Calculated properties

Crystal	Case	Method	Remark	Nickel–carbon distance for the bond that the reaction cleaves [Å]	Mayer bond order for the nickel–carbon bond that undergoes cleavage in the reaction	Aluminum–carbon distance for the bond that the reaction cleaves [Å]	Mayer bond order for the aluminum–carbon bond that undergoes cleavage in the reaction	Ni–C distance (bond formed in the reaction) [Å]	Nickel-carbon bond order from Mayer analysis for the bond that the reaction forms
intermediate of the gas-phase ligand exchange NiCp(NO) + Al(CH3)3 → Ni(CH3)(NO) + Al(CH3)2Cp	singlet, with both the old and the new bonds	ωB97X-D3(BJ)	spin-contaminated	2.20	1.46	2.06	0.70	2.18	0.43